First-principles data

At the GGA-PBEsol level, IrPd in Pmmm (3 + 3 superlattice) shows a speed of sound (longitudinal, polycrystalline) of 5.141 km s⁻¹, a vt (polycrystal) of 2.749 km s⁻¹ and a ΘD (elastic) of 377.0 K.